DFT results

r²SCAN, of the electrons alone run on Ba2Sr2Ti3GeO12 (space group Pn-3m) finished: refr. index = 2.310, birefringence δ = 0.008
r²SCAN, of the electrons alone, at long wavelengths run on YAgS2 (space group I41md) finished: refr. index = 2.616, birefringence δ = 0.128
r²SCAN, of the electrons alone, at long wavelengths run on ordered BaHf0.5Ti0.5O3 (space group Amm2) finished: refr. index = 2.157, birefringence δ = 0.077
r²SCAN, of the electrons alone, at long wavelengths run on Rb3LuGe3O9 (space group C2221) finished: refr. index = 1.635, birefringence δ = 0.053
r²SCAN, of the electrons alone, at long wavelengths run on Cd2At2IO9(IO3) (space group P21) finished: refr. index = 2.156, birefringence δ = 0.044
r²SCAN, of the electrons alone, at long wavelengths run on ScTa3O6 (space group P6322) finished: refr. index = 2.930, birefringence δ = 0.938
r²SCAN, of the electrons alone run on LiTcO4 (space group Fd-3m) finished: refr. index = 1.696, birefringence δ = 0.000
r²SCAN, of the electrons alone, at long wavelengths run on AgInS2 (space group R-3m) finished: refr. index = 3.073, birefringence δ = 0.008; vs measured: AgInS2 (chalcopyrite, I-42d): refractive index = 2.5
r²SCAN, of the electrons alone, at long wavelengths run on two-layer pseudowollastonite (CaSiO3) (space group C2/c) finished: refr. index = 1.648, birefringence δ = 0.040; vs measured: refractive index = 1.611 (pseudowollastonite, at 589 nm); CaSiO3 (wollastonite, triclinic, P-1): size of the birefringence = 0.014 (at 589 nm, natural mineral)
r²SCAN, of the electrons alone run on KLiHfTe3 (space group P21/m) finished: refr. index = 2.685, birefringence δ = 0.898
r²SCAN, of the electrons alone, at long wavelengths run on Zr(SeO3)2 (space group P21) finished: refr. index = 1.871, birefringence δ = 0.244
r²SCAN, of the electrons alone, at long wavelengths run on ordered K0.5Na0.5BO2 (space group P1) finished: refr. index = 1.526, birefringence δ = 0.103
r²SCAN, of the electrons alone, at long wavelengths run on BiPaO4 (space group R-3m) finished: refr. index = 2.487, birefringence δ = 0.112
r²SCAN, of the electrons alone, at long wavelengths run on garnet-type Cd3Sc2Ge3O12 finished: refr. index = 1.994, birefringence δ = 0.000; vs measured: refractive index = 1.974 (at 589 nm)
r²SCAN, of the electrons alone, at long wavelengths run on Na2Sr(CO3)2 (space group P1) finished: refr. index = 1.571, birefringence δ = 0.141
PBEsol, of the electrons alone run on Tl2CdSiTe4 (space group I-42m) finished: refr. index = 3.737, birefringence δ = 0.025
r²SCAN, of the electrons alone, at long wavelengths run on Ba3Cu2Sc2O5S2 (space group I4/mmm) finished: refr. index = 2.316, birefringence δ = 0.111
r²SCAN, of the electrons alone, at long wavelengths run on KMg(CO3)F (space group P-6) finished: refr. index = 1.495, birefringence δ = 0.117
r²SCAN, of the electrons alone run on KAuSe (space group Cmcm) finished: refr. index = 2.153
r²SCAN, of the electrons alone, at long wavelengths run on La2NSeF (space group P3m1) finished: refr. index = 2.406, birefringence δ = 0.111
r²SCAN, of the electrons alone, at long wavelengths run on CdReCO6 (space group P-1) finished: refr. index = 1.668, birefringence δ = 0.116
PBEsol, of the electrons alone, at long wavelengths run on NaTe2O6 (space group C2/m) finished: refr. index = 2.778, birefringence δ = 0.751
r²SCAN, of the electrons alone, at long wavelengths run on K3TbCl6 (space group R3) finished: refr. index = 1.536, birefringence δ = 0.005
r²SCAN, of the electrons alone, at long wavelengths run on AgI (space group R3m) finished: refr. index = 2.465, birefringence δ = 0.090; vs measured: AgI (iodyrite, P63mc): size of the birefringence = 0.01 (single crystal, at 589 nm); AgI (wurtzite, P63mc): refractive index = 2.22